Calculated properties

| formula | space group | case | observed | functional | remark | result |
|---|---|---|---|---|---|---|
| Sc3Pt2Sn3(10-10) surface | P-62m | 19.3 Å thick | - | WC | - | work function 3.87 eV |
| ordered Ga0.5In0.5As0.5Sb0.5 | P2/m | - | - | vdW-DF-C09 | - | density of states within about 0.4 eV of the Fermi level 0.197 states/eV per atom |
| Si4C | I41/amd | - | Si0.8C0.2 (alloy, amorphous): band gap 2.0 eV (film, plasma-deposited from SiH4 and C2H4) | HSE12s | - | calculated band gap 0.00 eV |
| SrSnF6 | P312 | tin-site lead, 1 in every 6 substituted | - | DFT-HSE06 | - | lattice constant a 5.574 Å; lattice constant c 5.311 Å; mean distance from the doped site to its 6 nearest neighbours 2.062 Å; change in volume per atom 0.976 % |
| Cs2Sb | Pnma | neutral missing cesium atom (11-fold site), supercell of 48 atoms | - | DFT (LDA) | doubtful: the moment doesn't fit the electron count, so bands are partly filled on this k-mesh | net spin moment of the cell 0.556 μB; largest spin moment on one atom 0.023 μB |
| TaV3Ir2Co4 | Amm2 | - | - | DFT (LDA) | doubtful: it includes the strain energy of another functional's geometry | energy of mixing from Ta2IrCo2 and V2IrCo2 in the P4/mbm structure 21.09 meV/atom |
| CaIn2SnTe4 | P2/m | indium-site cadmium (site 2 of 2), 1 in every 8 substituted | - | DFT-PBEsol | - | density of states within about 0.4 eV of the Fermi level 0.391 states/eV per atom |
| InAl2P3 | R3 | aluminum-site germanium (site 1 of 2), 1 in every 16 substituted | - | Hartree-Fock | - | net spin moment of the cell 1 μB; largest spin moment on one atom 0.190 μB |